Compound & Symmetry & Case & Theory & Volume [Å³ per atom] \\
\hline
CdZrO2Br2 & P4mm, no. 99 & at 4 GPa & PET-OMAD-S+D3(BJ) (machine-learned potential) & 17 \\
Lu2Co12As7 & P-6, no. 174 & - & DFT (PBE) & 13 \\
ScCdInO4 & R3m, no. 160 & - & DFT (PBEsol) & 14 \\
NaBiNb2O6 & Fm-3m, no. 225 & - & SevenNet-l3i5 (machine-learned potential) & 13 \\